r²SCAN gives ScTiCo4 (space group F-43m) (remark: metallic, and in good metals electrons carry most of the heat) an electronic thermal conductivity κe at 300 K estimated using the Wiedemann-Franz law of 17 W/m-K, a bulk modulus divided by modulus of rigidity of 2.79, a speed of longitudinal sound waves of 5.74 km/s, a transverse sound velocity of 2.83 km/s, a mean sound speed of 3.17 km/s, a Debye temperature of 402 K and a minimum lattice contribution to the thermal conductivity of 1.1 W/m-K. r²SCAN gives HfZnGa₂ intermetallic (space group P4/mmm) (remark: metallic, and in good metals electrons carry most of the heat) an electronic thermal conductivity κe at 300 K estimated using the Wiedemann-Franz law of 87 W/m-K, a bulk modulus divided by modulus of rigidity of 1.62, a speed of longitudinal sound waves of 4.63 km/s, a transverse sound velocity of 2.70 km/s, a mean sound speed of 2.99 km/s, a Debye temperature of 352 K and a minimum lattice contribution to the thermal conductivity of 0.87 W/m-K. r²SCAN gives LaRhSn₃ intermetallic (space group I4mm) (remark: metallic, and in good metals electrons carry most of the heat) an electronic thermal conductivity κe at 300 K estimated using the Wiedemann-Franz law of 25 W/m-K, a bulk modulus divided by modulus of rigidity of 2.70, a speed of longitudinal sound waves of 3.94 km/s, a transverse sound velocity of 1.96 km/s, a mean sound speed of 2.20 km/s, a Debye temperature of 224 K and a minimum lattice contribution to the thermal conductivity of 0.51 W/m-K. r²SCAN predicts that Hf₄C₃O (space group Cmmm) (remark: metallic, and in good metals electrons carry most of the heat) has an electronic thermal conductivity κe at 300 K estimated using the Wiedemann-Franz law of 48 W/m-K, a bulk modulus divided by modulus of rigidity of 1.35, a speed of longitudinal sound waves of 6.10 km/s, a transverse sound velocity of 3.73 km/s, a mean sound speed of 4.11 km/s, a Debye temperature of 531 K and a minimum lattice contribution to the thermal conductivity of 1.4 W/m-K. r²SCAN gives Rh₄IrAl₅ intermetallic (space group P4/mmm) (remark: metallic, and in good metals electrons carry most of the heat) an electronic thermal conductivity κe at 300 K estimated using the Wiedemann-Franz law of 140 W/m-K, a bulk modulus divided by modulus of rigidity of 1.87, a speed of longitudinal sound waves of 6.42 km/s, a transverse sound velocity of 3.59 km/s, a mean sound speed of 3.99 km/s, a Debye temperature of 502 K and a minimum lattice contribution to the thermal conductivity of 1.4 W/m-K. r²SCAN gives the strontium ruthenium rhodium arsenide SrRuRhAs₂ (space group I-4m2) (remark: metallic, and in good metals electrons carry most of the heat) an electronic thermal conductivity κe at 300 K estimated using the Wiedemann-Franz law of 17 W/m-K, a bulk modulus divided by modulus of rigidity of 2.29, a speed of longitudinal sound waves of 4.36 km/s, a transverse sound velocity of 2.29 km/s, a mean sound speed of 2.56 km/s, a Debye temperature of 281 K and a minimum lattice contribution to the thermal conductivity of 0.67 W/m-K. r²SCAN predicts that the yttrium rhodium germanide YRh₄Ge₂ (space group Pnma) (remark: metallic, and in good metals electrons carry most of the heat) has an electronic thermal conductivity at 300 K from the Wiedemann–Franz law (PBEsol) of 9.8 W/m-K, a bulk modulus divided by modulus of rigidity of 2.84, a speed of longitudinal sound waves of 5.23 km/s, a transverse sound velocity of 2.56 km/s, a mean sound speed of 2.88 km/s, a Debye temperature of 343 K and a minimum lattice contribution to the thermal conductivity of 0.93 W/m-K. r²SCAN gives the yttrium gold silicide YAu₂Si₂ (space group I4/mmm) (remark: metallic, and in good metals electrons carry most of the heat) an electronic thermal conductivity κe at 300 K estimated using the Wiedemann-Franz law of 41 W/m-K, a bulk modulus divided by modulus of rigidity of 2.60, a speed of longitudinal sound waves of 4.44 km/s, a transverse sound velocity of 2.24 km/s, a mean sound speed of 2.51 km/s, a Debye temperature of 283 K and a minimum lattice contribution to the thermal conductivity of 0.71 W/m-K. r²SCAN predicts that Ti₅Ru intermetallic (space group P4/mmm) (remark: metallic, and in good metals electrons carry most of the heat) has an electronic thermal conductivity κe at 300 K estimated using the Wiedemann-Franz law of 13 W/m-K, a bulk modulus divided by modulus of rigidity of 2.16, a speed of longitudinal sound waves of 6.10 km/s, a transverse sound velocity of 3.26 km/s, a mean sound speed of 3.64 km/s, a Debye temperature of 427 K and a minimum lattice contribution to the thermal conductivity of 1.1 W/m-K. r²SCAN predicts that ScFe₄Al₈ intermetallic (space group I4/mmm) (remark: metallic, and in good metals electrons carry most of the heat) has an electronic thermal conductivity at 300 K from the Wiedemann–Franz law (PBEsol) of 35 W/m-K, a bulk modulus divided by modulus of rigidity of 1.36, a speed of longitudinal sound waves of 7.46 km/s, a transverse sound velocity of 4.54 km/s, a mean sound speed of 5.02 km/s, a Debye temperature of 618 K and a minimum lattice contribution to the thermal conductivity of 1.6 W/m-K. r²SCAN gives CuAu-type MgIn (remark: metallic, and in good metals electrons carry most of the heat) an electronic thermal conductivity κe at 300 K estimated using the Wiedemann-Franz law of 140 W/m-K, a bulk modulus divided by modulus of rigidity of 2.46, a speed of longitudinal sound waves of 3.78 km/s, a transverse sound velocity of 1.94 km/s, a mean sound speed of 2.18 km/s, a Debye temperature of 229 K and a minimum lattice contribution to the thermal conductivity of 0.53 W/m-K. r²SCAN predicts that the scandium gallium oxide Sc₆Ga₂O (space group Fm-3m) (remark: metallic, and in good metals electrons carry most of the heat) has an electronic thermal conductivity κe at 300 K estimated using the Wiedemann-Franz law of 9.2 W/m-K, a bulk modulus divided by modulus of rigidity of 2.00, a speed of longitudinal sound waves of 5.84 km/s, a transverse sound velocity of 3.20 km/s, a mean sound speed of 3.57 km/s, a Debye temperature of 401 K and a minimum lattice contribution to the thermal conductivity of 0.97 W/m-K. r²SCAN predicts that Ta4CoP (space group P4/mcc) (remark: metallic, and in good metals electrons carry most of the heat) has an electronic thermal conductivity κe at 300 K estimated using the Wiedemann-Franz law of 6.8 W/m-K, a bulk modulus divided by modulus of rigidity of 1.87, a speed of longitudinal sound waves of 5.27 km/s, a transverse sound velocity of 2.95 km/s, a mean sound speed of 3.28 km/s, a Debye temperature of 392 K and a minimum lattice contribution to the thermal conductivity of 1.0 W/m-K. r²SCAN predicts that HfTi₂ intermetallic (space group P6/mmm) (remark: metallic, and in good metals electrons carry most of the heat) has an electronic thermal conductivity κe at 300 K estimated using the Wiedemann-Franz law of 13 W/m-K, a bulk modulus divided by modulus of rigidity of 1.62, a speed of longitudinal sound waves of 4.91 km/s, a transverse sound velocity of 2.85 km/s, a mean sound speed of 3.17 km/s, a Debye temperature of 352 K and a minimum lattice contribution to the thermal conductivity of 0.83 W/m-K. r²SCAN gives D022 WNi₃ (remark: metallic, and in good metals electrons carry most of the heat) an electronic thermal conductivity κe at 300 K estimated using the Wiedemann-Franz law of 34 W/m-K, a bulk modulus divided by modulus of rigidity of 2.54, a speed of longitudinal sound waves of 5.69 km/s, a transverse sound velocity of 2.89 km/s, a mean sound speed of 3.24 km/s, a Debye temperature of 427 K and a minimum lattice contribution to the thermal conductivity of 1.2 W/m-K. r²SCAN gives HfIr2Zn (space group P4/mmm) (remark: metallic, and in good metals electrons carry most of the heat) an electronic thermal conductivity κe at 300 K estimated using the Wiedemann-Franz law of 70 W/m-K, a bulk modulus divided by modulus of rigidity of 2.61, a speed of longitudinal sound waves of 4.50 km/s, a transverse sound velocity of 2.27 km/s, a mean sound speed of 2.54 km/s, a Debye temperature of 305 K and a minimum lattice contribution to the thermal conductivity of 0.82 W/m-K.